Calculated properties

Within r²SCAN+rVV10, a surface Ni atom (bonded to 6 Al and 4 Ni, and to W of the adsorbate; 0.2 Å below the adsorbate-free surface's top heavy atom) beside intact adsorbed WOCl4 on clean NiAl(110) (surface concentration Γ = 1.08 nm⁻²) (remark: partly dissociated, with a bond stretched by over 18%) is found to have a min. Ni-Al bond distance of 2.39 angstrom, a longest Ni-Al bond distance of 2.56 angstrom, a length of the shortest nickel–nickel bond of 2.73 angstrom, a maximum Ni–Ni bond length of 2.96 angstrom and a surface–adsorbate Ni–W bond length of 2.51 angstrom.